tetragonal Ho2MoC2 [#136]
functional: r2SCAN meta-GGA
modulus of rigidity (G): 89 GPa
Young's modulus (Y): 225 GPa